First-principles data

| Formula | Space group | System | Theory | Remark | Result |
|---|---|---|---|---|---|
| monoclinic HfAl39N40 | #8 | - | DFT-r2SCAN | the magnetic order is undecided | maximum magnetic moment on an individual atom 0.10 μB; saturation magnetisation μ_0M_s 0.01 T |
| Ti3Co4Be7Si | Immm | - | DFT-r2SCAN | - | shear modulus μ 110 GPa; Young modulus 272 GPa |
| tetragonal AlAu | #129 | (110) facet | DFT-r2SCAN | - | E_vac − E_F 4.48 eV |
| Pd2TaGa | Fm-3m | (221) surface | DFT-r2SCAN | - | surface formation energy 1.65 J/m2 |
| monoclinic V5B12 | #12 | - | DFT-r2SCAN | - | volume per atom 7.7 Å³ per atom |
| orthorhombic CaBa4TeO8 | #65 | - | r2SCAN+rVV10 | - | volume per atom 16.8 Å³ per atom |
| triclinic Co47FeSi23B | #1 | - | DFT-r2SCAN | - | shear modulus μ 110 GPa; Young modulus 284 GPa |
| LiCa3AlAs2S2 | R3m | - | r2SCAN+rVV10 | - | magnetic moment per atom 0.00 μB per atom |
| orthorhombic VCs2SbSeS4 | #62 | - | r2SCAN+rVV10 | - | bulk modulus B 11 GPa |
| monoclinic TiCeBaN3 | #14 | - | DFT-r2SCAN | - | shear modulus μ 41 GPa; Young modulus 106 GPa |
| orthorhombic NiBaLi2Rb2As2S2 | #51 | - | r2SCANh | - | heat of formation -1.18 eV per atom |
| monoclinic GaP4N7 | #15 | - | r2SCAN+rVV10 | - | magnetic moment per atom 0.00 μB per atom |
| monoclinic CrGaO3 | #15 | - | r2SCAN+U | - | maximum magnetic moment on an individual atom 2.44 μB; saturation magnetisation μ_0M_s 0.00 T; energy change from FM to the most stable non-FM ordering -6 meV per magnetic atom |
| cubic AgTe | #216 | - | DFT-r2SCAN | - | magnetic moment per atom 0.00 μB per atom |
| rhombohedral Zn3Pd3RhLi | #166 | (11-20) facet | DFT-r2SCAN | - | surface formation energy 1.54 J/m2 |
| RbLi2Bi2SbSe3S3 | C2/m | - | DFT-HSE06 | - | calculated band-gap energy 1.76 eV |
| trigonal PtIr2 | #164 | - | DFT-r2SCAN | - | shear modulus μ 144 GPa; Young modulus 377 GPa |
| Fe2P-type Mn2P | - | (11-21) facet | RPBE | on the second side of (11−21), next to Mn | activation barrier E_a for dissociating gaseous N2 on the surface, calculated with the RPBE functional 0.70 eV; activation barrier E_a for N2(ads) dissociation calculated with the RPBE functional 1.17 eV; RPBE transition-state energy for N2 dissociation 0.70 eV; RPBE dissociative adsorption energy of N2 (adjacent fragments) -1.42 eV |
| rhombohedral Al3ScCo2O8 | #166 | - | r2SCAN+U | - | magnetic moment per atom 0.00 μB per atom |
| orthorhombic SnK2O3 | #62 | - | DFT-HSE06 | - | calculated direct gap E_g^dir 3.99 eV |
| rhombohedral Sn3Al3Ir8Ta8Li3Ge2 | #160 | (10-14) facet | DFT-r2SCAN | may be polar | surface formation energy 2.37 J/m2 |
| monoclinic AlCaSiN3 | #9 | - | DFT-HSE06 | - | volume per atom 11.7 Å³ per atom |
| Ni5O8 | R-3m | - | r2SCAN+U | - | heat of formation -0.90 eV per atom |
| hexagonal IrRu3 | #194 | - | DFT-r2SCAN | - | magnetic moment per atom 0.00 μB per atom |